DFT results

crystal  system  functional  remark  result
hydrogen-terminated 4H-SiC(0001) with one Si-H bond per top-layer Si atom  etch step (*C)2SiF2 + HF(g) + H2O(g) → (*C)SiF3 + *CH + H2O(g) (HF breaking the Si-C back bond, with H2O as the proton's relay; once the site has reacted with 1 HF), 0.98 nm² surface cell  rev-vdW-DF2//r2SCAN+rVV10  r2SCAN+rVV10 missed its lab check on barriers; on the hexagonally stacked one of this polytype's two terraces; other bonds change too  activation energy of the reverse reaction starting from the adsorbed products 2.52 eV
Al(CH3)Cl adsorbed on Mo(110)  -  r2SCAN+rVV10//rev-vdW-DF2  the same calculation in rev-vdW-DF2 missed its lab check; a pose with a barely broken bond is lower; some starts fell apart, so it may be short-lived  formation energy relative to Al(s), CH4(g), HCl(g) and H2(g) -1.98 eV
gas-phase DEA reaction RuCl2(CO) + e⁻ → RuCl(CO)⁻ + Cl  -  CCSD(T)//ωB97X-D3(BJ)  not checked against measurements  thermochemical reaction threshold ΔE(0 K) 0.80 eV
hcp Ru(0001) / B20 PtAl(001) junction  listed bottom to top, common cell with 15:4 surface unit cells, peak strain 1%, successive crystals' close-packed directions rotated 7°  PBEsol  the same calculation in r2SCAN missed its lab check; an idealized interface  Ru/PtAl work of adhesion, Ru lower and PtAl upper 3.24 J m⁻²